formula, case, method, remark, result
Ru(0001) with 1 ML of H in fcc hollow sites, "reaction Hf(NEtMe)4 → C12H31HfN4* + H* (by C-H scission; Hf(NEtMe)4 = tetrakis(ethylmethylamido)hafnium), A = 1.01 nm² per cell", RPBE//r2SCAN+rVV10, not checked against measurements, "energy change from isolated reactants to adsorbed products, surface annealed 1.75 eV"
F-terminated amorphous Al₂O₃ (7.2 F nm⁻²), "bis(cyclopentadienyl)ruthenium adsorbed, 1.11 nm² supercell, gas pressure 10 Pa", transition-state theory on r2SCAN+rVV10, not checked against measurements; one patch of a glass that a learned potential made; the slab has a lower form, "common logarithm of the fraction of sites occupied by the intact molecule at equilibrium at 250 °C, disregarding reactions -3.7"
clean W(110), "reaction [C5H7O2]* + MoCp2H2 → H* + [C5H7O2]MoH(C5H5)2* (MoCp2H2 = bis(cyclopentadienyl)dihydridomolybdenum) at a full inhibitor layer of acetylacetone (enol) (bound by Hacac → C5H7O2* + ½ H2; 2.7 per nm²), 1.48 nm² supercell, gas pressure 10 Pa", transition-state theory on optB88-vdW//r2SCAN+rVV10, "not checked against measurements; from a constrained structure, not a true saddle; the final products' energy is unknown; with estimated vibrations", "log10 of the net turnover frequency in s⁻¹ at 150 °C, neglecting competing reactions -57.6; log10 of the net turnover frequency in s⁻¹ at 250 °C, neglecting competing reactions -46.8; log10 of the net turnover frequency in s⁻¹ at 350 °C, neglecting competing reactions -39.4"
amorphous HfO₂ film surface with an areal OH density of 6.7/nm², "reaction HfCl4 → HfCl3* + Cl* at a full inhibitor layer of methanethiol (bound by MeSH + OH* → CH3S* + H2O; 3.3 per nm²), 1.19 nm² supercell, gas pressure 10 Pa", transition-state theory on rev-vdW-DF2//r2SCAN+rVV10, "not checked against measurements; from a constrained structure, not a true saddle; one patch of a glass that a learned potential made; the constraint may raise the top; with estimated vibrations", log10 of the forward rate constant from the adsorbed state (s⁻¹) at 250 °C 2.6